{"formula": "HfSSe", "sg": "P6_3mc, No. 186", "xc": "PBE+D3(BJ)", "lattice parameter a [angstrom]": 3.571, "lattice constant c [angstrom]": 12.35, "density [g cm⁻³]": 7.047, "average nearest-neighbor distance [angstrom]": 2.600, "mean interlayer spacing ⟨d⟩ [angstrom]": 6.176}
{"formula": "Mg4NaSc", "sg": "F-43m, No. 216", "case": "neutral interstitial C, supercell of 24 atoms", "xc": "DFT (PBE)", "density of states within about 0.4 eV of the Fermi energy [states/eV per atom]": 0.727}
{"formula": "Ag2CuRh", "sg": "Cmmm, No. 65", "xc": "DFT-LDA", "remark": "doubtful: it includes the strain energy of another functional's geometry", "formation energy [eV per atom]": 0.21}
{"formula": "Al4Ir3", "sg": "C2/m, No. 12", "xc": "DFT (PBE)", "average distance d_avg from Ir to the 8 nearest atoms [angstrom]": 2.600}
{"formula": "CN2Nb4", "sg": "I4/mmm, No. 139", "case": "(1 0 0) slab, film thickness 4.4 Å", "xc": "DFT (PBE)", "density of states within about 0.2 eV of the Fermi energy [states/eV per atom]": 0.642}
{"formula": "B2 BrCs", "xc": "MACE-MPA-0 (machine-learned potential)", "mean atomic volume [A^3/atom]": 42.2}
{"formula": "PbBrI", "sg": "R3m", "case": "sheet, 1 layer", "xc": "r2SCAN meta-GGA", "remark": "doubtful", "EA [eV]": 3.92}
{"formula": "zinc-blende InP", "sg": "F-43m", "case": "(110) surface, 16.9 Å film", "xc": "DFT (PBEsol)", "calculated lowest direct bandgap [eV]": 0.820, "measured": "bulk InP (F-43m): band gap = 1.35 eV (300 K)"}
{"formula": "YRe2GeC", "sg": "Cmcm", "xc": "PET-OMat-S (machine-learned potential)", "mean atomic volume [A^3/atom]": 16.3}
{"formula": "ordered W0.5Mo0.5N", "sg": "P3m1, No. 156", "case": "(11-20) slab, film thickness 7.2 Å", "xc": "r2SCAN meta-GGA", "WF [eV]": 4.05}
{"formula": "MoP", "sg": "P-6m2, No. 187", "case": "(11-20) slab, film thickness 6.4 Å", "xc": "vdW-DF-C09", "density of states within about 0.2 eV of the Fermi energy [states/eV per atom]": 0.756}
{"formula": "sudburyite (PdSb)", "sg": "P6_3/mmc, No. 194", "case": "Sb-site Pb, 1 in every 16 substituted", "xc": "DFT (PBE)", "remark": "doubtful: it includes the strain energy of another functional's geometry", "energy of substitution [eV]": 0.28}
{"formula": "CdHg3Zn4Se8", "sg": "R3m", "xc": "DFT (PBE)", "mean atomic volume [A^3/atom]": 26.9}
{"formula": "In2GaB3Al2P8", "sg": "Pm", "xc": "SCAN", "electron effective mass m* [m_0]": 0.49}
{"formula": "N3Ti2Zr", "sg": "P-3m1, No. 164", "case": "(10-10) slab, film thickness 5.4 Å", "xc": "rev-vdW-DF2", "remark": "doubtful: it includes the strain energy of another functional's geometry", "γ_surf [J/m²]": 3.00}
{"formula": "alpha-Ga2O3", "sg": "R-3c", "case": "Sn substituting for Ga, 1 in 16", "xc": "PET-OMAD-S (machine-learned potential)", "energy of substitution [eV]": 1.65}